Computed values

Within optB88-vdW//rev-vdW-DF2, the elementary step SiCH3* + * → CH3* + Si* on W(110) (remark: not checked against measurements) is found to have a reaction energy relative to isolated adsorbed species, without coadsorbate interactions of 0.10 eV.
Within r2SCAN+rVV10//rev-vdW-DF2, decomposition of adsorbed Ru(OH)F4 to adsorbed RuF4 and adsorbed OH on the Ru(0001) surface (remark: this method puts whole depositions too far uphill) is found to have a reaction energy relative to isolated adsorbed species, without coadsorbate interactions of -0.22 eV.
the reaction TiBr4* + Si* → TiBr3* + SiBr* on Si-terminated C54-TiSi2(111) was studied in RPBE//rev-vdW-DF2 (remark: this method puts whole depositions too far uphill; the surface itself rearranges), where its reaction energy relative to isolated adsorbed species, without coadsorbate interactions equals -0.18 eV.
Within RPBE//rev-vdW-DF2, Al(CH$_{3}$)* → Al* + CH$_{3}$* on Cu(111) (remark: this method puts whole depositions too far uphill) is found to have a reaction energy relative to isolated adsorbed species, without coadsorbate interactions of 1.59 eV.
The reaction [C5H14NSi]* + Mo(MeCp)(CO)2(NO) → MeCp* + [C5H14NSi]Mo(CO)2(NO)* (Mo(MeCp)(CO)2(NO) = dicarbonyl(methylcyclopentadienyl)(nitrosyl)molybdenum) at a full inhibitor layer of (dimethylamino)trimethylsilane (bound by SiMe3(NMe2) → SiC5H14N* + ½ H2; 2.0 per nm²) on pristine Mo(110) (1.54 nm² supercell) was studied in r2SCAN+rVV10 (remark: not checked against measurements), where its reaction energy to the adsorbed products, relative to the separated reactants equals 0.97 eV.
*C$_{2}$H$_{2}$ → *CHC + *H over Ir(111) was studied in RPBE//rev-vdW-DF2 (remark: not checked against measurements), where its reaction energy relative to isolated adsorbed species, without coadsorbate interactions equals 0.61 eV.
The reaction N-H* + Ru(dmpd)2 → N-Ru(dmpd)* + Hdmpd (Ru(dmpd)2 = bis(2,4-dimethylpentadienyl)ruthenium) on β-Si$_{3}$N$_{4}$(0001) surface terminated with 6.0 OH nm⁻² and 6.0 NH nm⁻² (1.50 nm² supercell) was studied in ωB97M-V//r2SCAN+rVV10 (remark: not checked against measurements; the slab has a lower form), where its reaction energy to the adsorbed products, relative to the separated reactants equals 0.11 eV, its net reaction energy with reactants and products at infinite separation equals 0.77 eV and its desorption energy of the gaseous by-product equals 0.66 eV.
The reaction Sc (adatom) + In (top layer) → Sc (top layer) + In (adatom) (an adatom's exchange into the top layer) on clean InN(11-20) (1.40 nm² cell) was studied in HSE06-D3(BJ)//r2SCAN+rVV10 (remark: not checked against measurements), where its reaction energy (ΔE$_{rxn}$) equals -3.55 eV.
Within HSE06-D3(BJ)//r2SCAN+rVV10, the etch step F(g) → F (on its neighbour Si), with the surface's Si-Si parted (the first reaction of F• near the Ge-Si dimer bond of (*Ge)2(*SiF)GeF) on Si$_{0.5}$Ge$_{0.5}$(100)-(2×1) with one F per dimer atom (1.22 nm² surface cell) (remark: not checked against measurements; a structure isn't fully relaxed; its electronic state is in doubt; one random arrangement of the alloy) is found to have a ΔE$_{rxn}$ (separated reactants → product) of -3.44 eV.
The reaction O-H* + SiMe3(NMe2) → O-SiMe3* + HNMe2 (SiMe3(NMe2) = (dimethylamino)trimethylsilane) on methylated amorphous SiO$_{2}$ as a model for SiOCH, with 2.8 Si–CH$_{3}$ nm⁻² and 1.4 OH nm⁻² (1.45 nm² supercell) was studied in ωB97M-V//r2SCAN+rVV10 (remark: not checked against measurements; one patch of a glass that a learned potential made; the slab may have a lower form), where its reaction energy to the adsorbed products, relative to the separated reactants equals -1.47 eV, its net reaction energy with reactants and products at infinite separation equals -1.02 eV and its desorption energy of the gaseous by-product equals 0.45 eV.
the reaction 2 NH2* → NH3* + NH* on Mo/N-terminated β-Mo2N(001) was studied in r2SCAN+rVV10//rev-vdW-DF2 (remark: not checked against measurements; the program warned about an electronic state), where its reaction energy relative to isolated adsorbed species, without coadsorbate interactions equals 0.11 eV.
Within optB88-vdW//rev-vdW-DF2, the dissociative step AlF → Al + F with all species adsorbed on Al/Ni-terminated NiAl(110) (remark: this method puts whole depositions too far uphill) is found to have a reaction energy relative to isolated adsorbed species, without coadsorbate interactions of 1.24 eV.
the reaction Sc(acac)* → Sc* + acac* on Al/Sc-terminated Al3Sc(111) (acac: acetylacetonate) was studied in optB88-vdW//rev-vdW-DF2 (remark: this method puts whole depositions too far uphill), where its reaction energy relative to isolated adsorbed species, without coadsorbate interactions equals 1.34 eV.
Ta(CH$_{3}$O)$_{2}$(NH$_{3}$)* dissociation into Ta(CH$_{3}$O)(NH$_{3}$)* + CH$_{3}$O* on the nitrogen-terminated (10$\bar{1}$1) surface of ε-TaN was studied in optB88-vdW//rev-vdW-DF2 (remark: this method puts whole depositions too far uphill), where its reaction energy relative to isolated adsorbed species, without coadsorbate interactions equals -0.21 eV.
*BH$_{2}$F → *BH$_{2}$ + *F over Rh(111) was studied in r2SCAN+rVV10//rev-vdW-DF2 (remark: not checked against measurements; the slab's lower magnetic state isn't used), where its reaction energy relative to isolated adsorbed species, without coadsorbate interactions equals -1.05 eV.
Within r2SCAN+rVV10, the reaction CH3* + H* → CH2* + H2(g) (elimination from an adsorbed fragment; the group's H leaves with the other site's H, and its C atom bonds to that site) at an atom of a step's edge and the lower terrace's nearest (Si-CH3 and C-H) on stepped (000$\bar{1}$) surface of 4H-SiC (bilayer step height), all other surface sites capped by H (2.62 nm² surface cell) (remark: not checked against measurements) is found to have an energy of reaction to the separated products of 2.63 eV, a reaction energy ΔE before by-product desorption, products adsorbed of 2.59 eV and a desorption energy of the gaseous product of 0.04 eV.
Within r2SCAN+rVV10//rev-vdW-DF2, the reaction MoOCl4* + Si* → MoOCl3* + SiCl* on Mo/Si-terminated tetragonal MoSi2(110) (remark: this method puts whole depositions too far uphill) is found to have a reaction energy relative to isolated adsorbed species, without coadsorbate interactions of -0.43 eV.
Within optB88-vdW//rev-vdW-DF2, the IrSi(011) surface step from NH$_{3}$* + F* to NH$_{2}$* + HF* (terminating layer Si, crystal axes b < a < c) (remark: not checked against measurements) is found to have a reaction energy relative to isolated adsorbed species, without coadsorbate interactions of 1.61 eV.
CH$_{3}$CCH* → CH$_{3}$CC* + H* on the Al-terminated Al$_{3}$Ta(110) surface was studied in optB88-vdW//rev-vdW-DF2 (remark: not checked against measurements), where its reaction energy relative to isolated adsorbed species, without coadsorbate interactions equals 0.61 eV.
Within RPBE//rev-vdW-DF2, Rh(CO)$_{2}$* → Rh(CO)* + CO* on Si-terminated RhSi(011) (MnP-type, b < a < c) (remark: this method puts whole depositions too far uphill) is found to have a reaction energy relative to isolated adsorbed species, without coadsorbate interactions of 0.63 eV.
Within optB88-vdW//rev-vdW-DF2, the reaction Hacac* → acac* + H* on Al-terminated θ-CuAl2(001) (Hacac: acetylacetone (enol), acac: acetylacetonate) (remark: not checked against measurements; the surface itself rearranges) is found to have a reaction energy relative to isolated adsorbed species, without coadsorbate interactions of -1.00 eV.
decomposition of adsorbed CHC to adsorbed CH and adsorbed atomic carbon on Al-terminated RuAl(100) was studied in r2SCAN+rVV10//rev-vdW-DF2 (remark: not checked against measurements), where its reaction energy relative to isolated adsorbed species, without coadsorbate interactions equals 0.99 eV.
Within r2SCAN+rVV10, the reaction MoCl5 → MoCl4* + Cl* at a full inhibitor layer of ethanol (bound by EtOH → C2H5O* + ½ H2; 6.7 per nm²), less one molecule per cell, on clean TiN (100) facet (1.78 nm² supercell) (remark: not checked against measurements; a product has no bond to the surface, and might desorb; its electronic state is in doubt) is found to have a reaction energy to the adsorbed products, relative to the separated reactants of -2.26 eV.
The etch step HCl(g) → Cl (on 3 Y) + H (on 1 O) (HCl splitting its H-Cl bond, starting over Y and O) on fluorinated bixbyite Y2O3(111), with 3.1 bridging F per nm² (1.94 nm² cell) was studied in rev-vdW-DF2//r2SCAN+rVV10 (remark: not checked against measurements), where its ΔE (separated reactants → product) equals -2.47 eV.